Simulation summary

DFT-HSE06 gives Au4La5Ni4Y (space group No. 2) a N(E) within ~0.4 eV of EF of 0.559 states/eV per atom and an E_mix (ref. La3Ni2Au2 and Y3Ni2Au2, both C2/m) of 9.218 meV per atom.

AM05 gives a neutral vacant Ta site (VTa) in NbRu2Ta2W (space group No. 65) (24 atoms per supercell) a N(E) within ~0.4 eV of EF of 0.512 states/eV per atom.

DFT-r2SCAN gives S incorporated on the O sublattice (SO) (site 5 of 7) in LaO7Ti3 (space group No. 11) (substitution level 1/28) (remark: doubtful: the average over energy may be far from the value at the Fermi level itself, and can even change the other way) a N(E) within ~0.4 eV of EF of 0.304 states/eV per atom.

r2SCAN+SOC gives a neutral Sb vacancy (site 2 of 3) in In4PSb3 (space group R3m) (32-atom cell) a N(E) within ~0.4 eV of EF of 0.132 states/eV per atom.

HSEsol gives Ga2MgTi (space group No. 123) a N(E) within ~0.4 eV of EF of 0.303 states/eV per atom.

HISS gives a neutral Ta vacancy in TiTaGe (space group I4/mmm) (30-atom cell) a N(E) within ~0.4 eV of EF of 0.435 states/eV per atom.

DFT-PBEsol predicts that Fe incorporated on the vanadium sublattice (Fe_V) in L12 Rh3V (substitution level 1/8) has a N(E) within ~0.4 eV of EF of 0.777 states/eV per atom, a spin polarization ratio near the Fermi energy of 5.28 %, a net spin magnetisation per cell of 4.142 μ_B and a largest single-site spin moment (m_max) of 3.114 μ_B.

DFT-PBEsol gives Sn substituting for Ga in YPd8Ga4 (space group C2/m) (1 in 8) (remark: doubtful: it relaxed to a cell whose proportions differ from the given one's by over 8%) a N(E) within ~0.4 eV of EF of 0.418 states/eV per atom.

MS2 predicts that Z phase (CrNNb) has a N(E) within ~0.4 eV of EF of 0.373 states/eV per atom.

DFT-PBEsol gives Hf6InN (space group R-3) a N(E) within ~0.4 eV of EF of 0.817 states/eV per atom.

MS-PBEl predicts that GeHf2 (space group No. 140) (remark: doubtful) has a N(E) within ~0.4 eV of EF of 0.406 states/eV per atom.

r2SCAN+SOC gives Pt incorporated on the Ru sublattice (PtRu) (site 1 of 3) in B3Ru7 (space group No. 186) (substitution level 1/28) a N(E) within ~0.4 eV of EF of 0.822 states/eV per atom.

DFT-PBEsol predicts that Sn incorporated on the Ir sublattice (SnIr) in A15 IrMo3 (substitution level 1/8) has a N(E) within ~0.4 eV of EF of 0.997 states/eV per atom.

GAM gives a neutral vacant Nb site (VNb) (site 3 of 3) in Nb5Ta2 (space group No. 139) (35 atoms per supercell) a N(E) within ~0.4 eV of EF of 1.381 states/eV per atom.

HSE06+D3(BJ) gives a neutral vacant Se site (VSe) (site 1 of 3) in Hf2Se3Te (space group No. 12) (24 atoms per supercell) a N(E) within ~0.4 eV of EF of 0.262 states/eV per atom.

LAK predicts that a neutral Zr-on-Ge antisite (ZrGe) in Ge2NbSb2Zr (space group No. 99) (24 atoms per supercell) has a N(E) within ~0.4 eV of EF of 0.347 states/eV per atom.